Simulation summary

The (11-20) surface of In4AlP3As2 in R3m (6.2 Å film) was studied in PBE (remark: doubtful: it includes the strain energy of another functional's geometry), where its specific surface energy equals 0.58 J/m^2.
Within MACE-MPA-0 (machine-learned potential), the (100) surface of HfO2 in Pca21 (10.5 Å film) is found to have a specific surface energy of 2.53 J/m^2.
Within PET-MAD-S 1.6 (machine-learned potential), the (11-20) surface of ZrNbC2 in R-3m (6.5 Å film) is found to have a specific surface energy of 3.30 J/m^2.
Within vdW-DF-C09, the (100) surface of Pt3Pd2 in C2/m (4.0 Å film) (remark: doubtful: it includes the strain energy of another functional's geometry) is found to have a specific surface energy of 2.26 J/m^2.
Within MACE-MPA-0 (machine-learned potential), TeO3(11-20) surface in R-3c (7.6 Å film) is found to have a specific surface energy of 0.88 J/m^2.
Within PBE, TiPtGe2(100) surface in Pmn2_1 (7.4 Å film) (remark: doubtful: it includes the strain energy of another functional's geometry) is found to have a specific surface energy of 1.31 J/m^2.
Ru2CoNi(110) surface in Pmmm (6.3 Å film) was studied in PBEsol, where its specific surface energy equals 2.45 J/m^2.
Within PET-MAD-S 1.6+D3(BJ) (machine-learned potential), the (11-20) surface of Cd2PCl in P3m1 (4.3 Å film) is found to have a specific surface energy of 0.31 J/m^2.
ZnSiN2(11-20) surface in P3m1 (4.6 Å film) was studied in PET-MAD-S 1.6+D3(BJ) (machine-learned potential), where its specific surface energy equals 1.75 J/m^2.
Within MACE-MPA-0 (machine-learned potential), the (010) surface of PtPdSi2 in Pmc21 (12.2 Å film) is found to have a specific surface energy of 1.75 J/m^2.
Within PBE, ordered Sc0.5In0.5N(110) surface in P4/mmm (6.8 Å film) (remark: doubtful: it includes the strain energy of another functional's geometry) is found to have a specific surface energy of 0.81 J/m^2.
Within MACE-MPA-0 (machine-learned potential), SnS(010) surface in Pnma (8.0 Å film) is found to have a specific surface energy of 0.31 J/m^2.
SiO2(110) surface in C222_1 (12.9 Å film) was studied in SevenNet-l3i5 (machine-learned potential), where its specific surface energy equals 1.66 J/m^2. In the lab, SiO2 (phase not stated) shows a mean surface energy of 0.287 J/m².
omega-Ti(0001) surface (7.5 Å film) was studied in PBE, where its specific surface energy equals 2.46 J/m^2. Experiment gives Ti (P63/mmc) a mean surface energy of 1.7 J/m².
PbBi(001) surface in Fm-3m (16.0 Å film) was studied in RPBE (remark: doubtful: it includes the strain energy of another functional's geometry), where its specific surface energy equals 0.12 J/m^2.
Within LDA, C11b NbSi2(001) surface (12.2 Å film) is found to have a specific surface energy of 1.99 J/m^2.
Within LDA, c-BAs(110) surface (15.3 Å film) (remark: doubtful: it includes the strain energy of another functional's geometry) is found to have a specific surface energy of 1.83 J/m^2.
wolframite InTaO4(001) surface (5.2 Å film) was studied in r2SCAN, where its specific surface energy equals 1.41 J/m^2.
IrCS4(010) surface in P2_1/c (8.5 Å film) was studied in PBEsol, where its specific surface energy equals 0.64 J/m^2.
FeB-type TiSi(001) surface (12.4 Å film) was studied in PBEsol, where its specific surface energy equals 2.72 J/m^2.
Within PET-OMat-S (machine-learned potential), NiZnSn8(100) surface in C222 (12.9 Å film) is found to have a specific surface energy of 0.49 J/m^2.
Within SevenNet-l3i5 (machine-learned potential), the (101) surface of Na4SSe in P4/mmm (11.5 Å film) is found to have a specific surface energy of 0.19 J/m^2.
In6P3SbAs2(10-10) surface in P31m (12.8 Å film) was studied in PBEsol, where its specific surface energy equals 0.50 J/m^2.
The (100) surface of In2Al3As5 in Imm2 (8.3 Å film) was studied in PET-OMAD-S+D3(BJ) (machine-learned potential), where its specific surface energy equals 0.92 J/m^2.
Within LDA, the (001) surface of CoCu2 in I4/mmm (11.0 Å film) (remark: doubtful: it includes the strain energy of another functional's geometry) is found to have a specific surface energy of 2.01 J/m^2.
Within PBEsol, the (010) surface of InGaAlP3 in Imm2 (5.9 Å film) is found to have a specific surface energy of 0.89 J/m^2.
Ir(110) surface (16.3 Å film) was studied in PBEsol, where its specific surface energy equals 3.31 J/m^2.
BSbO4(110) surface in I4_1/amd (4.4 Å film) was studied in PBEsol, where its specific surface energy equals 1.17 J/m^2.
Within LDA, YAl4N5(100) surface in C2/m (4.3 Å film) (remark: doubtful: it includes the strain energy of another functional's geometry) is found to have a specific surface energy of 3.37 J/m^2.
The (100) surface of AgCuIn4 in I422 (6.8 Å film) was studied in PBE+D3(BJ) (remark: doubtful: it includes the strain energy of another functional's geometry), where its specific surface energy equals 0.80 J/m^2.
Within SevenNet-0 (machine-learned potential), LaMn2Si2(101) surface in I4/mmm (3.8 Å film) is found to have a specific surface energy of 1.51 J/m^2.
Within PBEsol, K2MnF4(001) surface in I4/mmm (13.1 Å film) is found to have a specific surface energy of 0.23 J/m^2.